Computed values

crystal, space group, functional, remark, result, lab value
U5C3S2, R-3m, r2SCAN meta-GGA, the magnetic order is undecided, largest atomic moment 1.86 μB; magnetisation 0.00 T; size of the spin polarisation at Fermi level 0.0 %, -
K3Mn2Sb2As2, P4mm, GGA-PBE, -, largest atomic moment 3.38 μB; magnetisation 0.00 T; size of the spin polarisation at Fermi level 0.0 %; lead of parallel spins over the best other order -273 meV per magnetic atom, -
BaNi3O6, P-31m, r2SCAN+rVV10, -, largest atomic moment 1.56 μB; magnetisation 0.00 T; lead of parallel spins over the best other order -5 meV per magnetic atom, -
K2MgCrF6, P4/mmm, r2SCAN+U, -, largest atomic moment 3.13 μB; magnetisation 0.00 T; lead of parallel spins over the best other order -15 meV per magnetic atom, -
Na3Cr5O8, P6_3/mmc, r2SCAN+U, the magnetic order is undecided, largest atomic moment 2.98 μB; magnetisation 0.00 T; size of the spin polarisation at Fermi level 0.0 %, -
BaGd2CoO5, Immm, r2SCAN+U, -, largest atomic moment 6.85 μB; magnetisation 0.00 T; lead of parallel spins over the best other order -21 meV per magnetic atom, -
Mn6VO8, P-42m, r2SCAN+U, -, largest atomic moment 4.02 μB; magnetisation 0.06 T; lead of parallel spins over the best other order -127.1 meV per magnetic atom, -
U3Co13B2, P6/mmm, r2SCAN meta-GGA, -, largest atomic moment 2.22 μB; magnetisation 0.38 T; size of the spin polarisation at Fermi level 61 %, -
TiReF8, Cmmm, r2SCAN meta-GGA, -, largest atomic moment 1.34 μB; magnetisation 0.00 T; lead of parallel spins over the best other order -17 meV per magnetic atom, -
NaFeO3, Fd-3m, GGA-PBE, -, largest atomic moment 2.09 μB; magnetisation 0.61 T; size of the spin polarisation at Fermi level 100 %; lead of parallel spins over the best other order 11 meV per magnetic atom, -
Tl4Mn3Cl12, Im-3m, r2SCAN meta-GGA, -, largest atomic moment 3.89 μB; magnetisation 0.31 T; size of the spin polarisation at Fermi level 100 %; lead of parallel spins over the best other order 43 meV per magnetic atom, -
CaFe2O4, C222_1, GGA-PBE, -, largest atomic moment 3.22 μB; magnetisation 0.00 T; lead of parallel spins over the best other order -623 meV per magnetic atom, "CaFe2O4 (Pnma): ordered moment = 4 μB (for Fe, 4.2 K)"
Ag3F8, P-1, r2SCAN meta-GGA, -, largest atomic moment 0.53 μB; magnetisation 0.07 T; lead of parallel spins over the best other order 2.1 meV per magnetic atom, -
Rb2NaMoF6, Fm-3m, GGA-PBE, -, largest atomic moment 1.69 μB; magnetisation 0.00 T; lead of parallel spins over the best other order -1 meV per magnetic atom, -
K2OsBr6, P2_1/c, r2SCAN+rVV10, -, largest atomic moment 1.26 μB; magnetisation 0.00 T; lead of parallel spins over the best other order -9 meV per magnetic atom, -
Ni2(BO3)(NO3), R32, r2SCAN+U, -, largest atomic moment 1.66 μB; magnetisation 0.00 T; lead of parallel spins over the best other order -10 meV per magnetic atom, -